DFT results

Ba$_2$V$_2$Te$_2$O$_{11}$ [P2$_1$/m, no. 11] | BEEF-vdW | calculated band gap 3.25 eV